First-principles data

r²SCAN gives Li5InB4 (P2/m, #10) a magnetic moment per atom of 0.00 μ_B/atom.

r²SCAN predicts that LuIn2F9 (C2/c, #15) has a high-frequency dielectric constant ε∞ of 1.93, a frequency of the lowest Γ-point optical mode of 38 cm-1 and a highest Γ-point phonon frequency including LO–TO splitting of 596 cm-1.

r2SCAN with independent particles and HSE06's gap gives Na3CdTcO6 (C2, #5) a high-frequency dielectric constant ε∞ in the independent-particle approximation of 5.29, a variation of the optical absorption onset with polarisation of 0.28 eV, a maximum theoretical power conversion efficiency (PCE) of a solar absorber layer 500 nm thick of 18.8 % and an abs. coeff. (589 nm) of 0.00 per μm.

rev-vdW-DF2 predicts that Sr2InN (Cmcm) has a cell volume per atom of 25.7 Å^3/atom.

r2SCAN+D4 predicts that Hg2SbF7 (C2/m) has a cell volume per atom of 20.9 Å^3/atom.

r²SCAN gives Lu2SiO4(CN2) (Pnma, #62) a cell volume per atom of 13.9 Å^3/atom.

DD-r2SCANH with spin-orbit coupling gives Cs2MgSiO4 (Cmc21) a DD-r2SCANH minimum direct gap minus fundamental gap of 0.03 eV.

r2SCAN+rVV10 predicts that TlTaBr5Cl3 (P1, #1) has a mass density of 5.03 g cm⁻³, a signed distance to the hull of all other phases (positive above) of 34 meV/atom and an atomization energy per atom of 3.25 eV per atom.

r²SCAN predicts that PdPtS2 (P42/m, #84) has an enthalpy of formation of -0.49 eV per atom.

r²SCAN gives ZrCl2F (Cmcm, #63) a photon-energy span of the optically clear window above the lowest-lying plasmon mode of 2.64 eV, a width of the hyperbolic energy window of 2.21 eV, a C* (CIE L*C*h) of 44, a CIELAB L* of 64, a redness (a*) of -10 and a color coordinate b* of 43.

r2SCAN+rVV10 predicts that K2HgTe2 (Ibam, #72) (remark: without LO-TO splitting) has a highest optical phonon frequency at Γ of 141 cm-1.

r²SCAN predicts that In4SiF8 (P-1, #2) has a magnetic moment per atom of 0.00 μ_B/atom.